HSE06 predicts that trigonal MgCd₂HgTe₄ (P3m1) has a compression modulus of 39 GPa.
r2SCAN gives AgAuSnO2 (C2/c) (on the lattice of AgAuPbO2) a compression modulus of 44 GPa.
PBEsol gives orthorhombic BaPdSn₂ (Cmcm) a compression modulus of 61 GPa.
PBEsol predicts that tetragonal lithium phosphate (I4̄2m) has a compression modulus of 78 GPa.
PBEsol gives Ti3Rh6SnPb2 (Immm) a compression modulus of 195 GPa.
SevenNet-0 (machine-learned potential) gives orthorhombic AgCuHgSnSe₄ (Aem2) a compression modulus of 44 GPa.
PBEsol gives cubic IrRe₃ (Pm3̄m) a compression modulus of 398 GPa.
PBEsol gives monoclinic LuI₃O₉ (P2₁/c) (with the lattice vectors of EuI₃O₉) a compression modulus of 26 GPa.